Computed values

ωB97M-V//ωB97X-D3(BJ) predicts that the gas-phase dissociative ionization e⁻ + ZrMeF2 → ZrMeF + F⁺ + 2 e⁻ (remark: not checked against measurements; a ground state's spin is unsure) has a thermochemical threshold energy at 0 K of 24.41 eV.
B2GP-PLYP-D3(BJ)//ωB97X-D3(BJ) predicts that the gas-phase ion-pair formation e⁻ + RhOI2 → RhOI⁺ + I⁻ + e⁻ (remark: not checked against measurements; a ground state's spin is unsure) has a thermochemical threshold energy at 0 K of 8.54 eV.
CCSD(T)//ωB97X-D3(BJ) predicts that the gas-phase dissociative ionization e⁻ + GaCl(OEt) → Ga(OEt)⁺ + Cl + 2 e⁻ (remark: not checked against measurements) has a thermochemical threshold energy at 0 K of 11.12 eV.
B2GP-PLYP-D3(BJ)//ωB97X-D3(BJ) predicts that the gas-phase dissociative ionization e⁻ + OsO2Cl2 → OsOCl2 + O⁺ + 2 e⁻ (remark: not checked against measurements) has a thermochemical threshold energy at 0 K of 18.59 eV.
CCSD(T)//ωB97X-D3(BJ) predicts that the gas-phase dissociative ionization e⁻ + SiH3(SMe) → SiH2(SMe) + H⁺ + 2 e⁻ (remark: not checked against measurements) has a thermochemical threshold energy at 0 K of 17.40 eV.
PBE0-D3(BJ)//ωB97X-D3(BJ) predicts that the gas-phase dissociative ionization e⁻ + Si(OMe)(OEt) → Si(OEt) + OCH3⁺ (rearranged) + 2 e⁻ (remark: not checked against measurements) has a thermochemical threshold energy at 0 K of 11.87 eV.
ωB97M-V//ωB97X-D3(BJ) predicts that the gas-phase ion-pair formation e⁻ + Pd(allyl)(OH) → Pd(allyl)⁺ + OH⁻ + e⁻ (remark: not checked against measurements) has a thermochemical threshold energy at 0 K of 7.85 eV.
CCSD(T)//ωB97X-D3(BJ) gives the gas-phase ion-pair formation e⁻ + CH3CO → CH2=C=O⁺ + H⁻ + e⁻ (parent molecule: acetyl radical) (remark: not checked against measurements) a thermochemical threshold energy at 0 K of 10.64 eV.
r²SCAN-D4//ωB97X-D3(BJ) gives CF₃⁻ formation from SiH₃(CF₃) by gas-phase DEA with loss of neutral SiH₃ (remark: not checked against measurements) a thermochemical threshold energy at 0 K of 1.80 eV.
r²SCAN-D4//ωB97X-D3(BJ) predicts that the gas-phase ion-pair formation e⁻ + B(OMe)3 → B(OMe)2⁺ + OCH3⁻ + e⁻ (remark: not checked against measurements) has a thermochemical threshold energy at 0 K of 10.20 eV.
ωB97M-V//ωB97X-D3(BJ) gives Br-atom loss on electron ionization of gaseous TiOBr (products: TiO⁺ + Br + 2 e⁻) (remark: not checked against measurements) a thermochemical threshold energy at 0 K of 10.79 eV.
r²SCAN-D4//ωB97X-D3(BJ) gives the gas-phase dissociative electron attachment e⁻ + CH3CO → CH2=C=O⁻ + H (parent molecule: acetyl radical) (remark: not checked against measurements) a thermochemical threshold energy at 0 K of 1.97 eV.
B2GP-PLYP-D3(BJ)//ωB97X-D3(BJ) gives the gas-phase dissociative ionization e⁻ + Ge(vinyl)4 → Ge(vinyl)3 + C2H3⁺ + 2 e⁻ (remark: not checked against measurements) a thermochemical threshold energy at 0 K of 12.27 eV.
B2GP-PLYP-D3(BJ)//ωB97X-D3(BJ) predicts that the gas-phase dissociative electron attachment e⁻ + Rh(CO)(CNMe) → Rh(CNMe)⁻ + CO (CNMe: methyl isocyanide) (remark: not checked against measurements) has a thermochemical threshold energy at 0 K of 0.77 eV.
r²SCAN-D4//ωB97X-D3(BJ) predicts that the gas-phase ion-pair formation e⁻ + 1,3-C4H6 → CH2CHCHCH⁺ (rearranged) + H⁻ + e⁻ (parent molecule: 1,3-butadiene) (remark: not checked against measurements) has a thermochemical threshold energy at 0 K of 10.92 eV.
PBE0-D3(BJ)//ωB97X-D3(BJ) gives the dissociative (e,2e) reaction of gas-phase SiHF₂Br leading to neutral SiHFBr and the F⁺ ion (remark: not checked against measurements) a thermochemical threshold energy at 0 K of 23.91 eV.
PBE0-D3(BJ)//ωB97X-D3(BJ) gives the gas-phase dissociative ionization e⁻ + SiF3(OEt) → SiF2(OEt) + F⁺ + 2 e⁻ (remark: not checked against measurements) a thermochemical threshold energy at 0 K of 24.19 eV.
ωB97M-V//ωB97X-D3(BJ) predicts that the gas-phase dissociative ionization e⁻ + tBuI → tBu⁺ + I + 2 e⁻ (parent molecule: tert-butyl iodide) has a thermochemical threshold energy at 0 K of 8.83 eV.
r²SCAN-D4//ωB97X-D3(BJ) predicts that the gas-phase dissociative ionization e⁻ + C2F6 → C2F5 + F⁺ + 2 e⁻ (parent molecule: hexafluoroethane) has a thermochemical threshold energy at 0 K of 22.73 eV.
B2GP-PLYP-D3(BJ)//ωB97X-D3(BJ) predicts that the gas-phase dissociative ionization e⁻ + GeCl2(CO) → GeCl(CO) + Cl⁺ + 2 e⁻ (remark: not checked against measurements) has a thermochemical threshold energy at 0 K of 16.66 eV.
PBE0-D3(BJ)//ωB97X-D3(BJ) gives the gas-phase ion-pair formation e⁻ + NEt2 → CH3CHNCH2CH3⁺ + H⁻ + e⁻ (parent molecule: diethylaminyl radical) (remark: not checked against measurements) a thermochemical threshold energy at 0 K of 9.12 eV.
CCSD(T)//ωB97X-D3(BJ) predicts that the gas-phase dissociative electron attachment e⁻ + Ta(OH)4 → Ta(OH)3⁻ + OH (remark: not checked against measurements) has a thermochemical threshold energy at 0 K of 4.30 eV.
r²SCAN-D4//ωB97X-D3(BJ) predicts that the gas-phase dissociative ionization e⁻ + ZrCp(OH) → ZrCp⁺ + OH + 2 e⁻ (remark: not checked against measurements) has a thermochemical threshold energy at 0 K of 11.01 eV.
B2GP-PLYP-D3(BJ)//ωB97X-D3(BJ) predicts that the gas-phase dissociative ionization e⁻ + Si(NEt2) → Si + NEt2⁺ (rearranged) + 2 e⁻ (remark: not checked against measurements) has a thermochemical threshold energy at 0 K of 8.96 eV.
CCSD(T)//ωB97X-D3(BJ) gives the gas-phase dissociative electron attachment e⁻ + CFCl2 → CCl2⁻ + F (remark: not checked against measurements) a thermochemical threshold energy at 0 K of 2.51 eV.
CCSD(T)//ωB97X-D3(BJ) gives gas-phase Lu(OH)₂⁺ production via e⁻ + Lu(OH)₃ → Lu(OH)₂⁺ + OH + 2e⁻ (remark: not checked against measurements) a thermochemical threshold energy at 0 K of 11.24 eV.
PBE0-D3(BJ)//ωB97X-D3(BJ) gives the dissociative attachment process e + IrF₃ → F + IrF₂⁻ in the gas phase (remark: not checked against measurements) a thermochemical threshold energy at 0 K of 0.53 eV.
PBE0-D3(BJ)//ωB97X-D3(BJ) predicts that the gas-phase ion-pair formation e⁻ + Fe(allyl)2 → Fe(allyl)⁺ + allyl⁻ + e⁻ (remark: not checked against measurements; a ground state's spin is unsure) has a thermochemical threshold energy at 0 K of 9.25 eV.
ωB97M-V//ωB97X-D3(BJ) predicts that the dissociative (e,2e) reaction of gas-phase VCl₂ leading to neutral VCl and the Cl⁺ ion (remark: not checked against measurements) has a thermochemical threshold energy at 0 K of 17.72 eV.
r²SCAN-D4//ωB97X-D3(BJ) predicts that the dissociative attachment process e + WOCl → O + WCl⁻ in the gas phase (remark: not checked against measurements) has a thermochemical threshold energy at 0 K of 6.37 eV.
r²SCAN-D4//ωB97X-D3(BJ) gives the gas-phase dissociative electron attachment e⁻ + CNMe → CH2NC⁻ + H (parent molecule: methyl isocyanide) (remark: not checked against measurements) a thermochemical threshold energy at 0 K of 2.81 eV.
ωB97M-V//ωB97X-D3(BJ) gives the dissociative (e,2e) reaction of gas-phase WF₄Cl leading to neutral WF₄ and the Cl⁺ ion (remark: not checked against measurements) a thermochemical threshold energy at 0 K of 16.15 eV.